r²SCAN+rVV10 predicts that BiLaO2Se [P4/mmm, no. 123] has a theoretical minimum direct band gap of 1.30 eV.